Formula, Symmetry, Case, Theory, Magnetization M [Bohr magnetons per atom]
Cu3 Ni4 (100) surface, "I4/mmm, No. 139", 6.2 Å thin film, HSE06, 0.52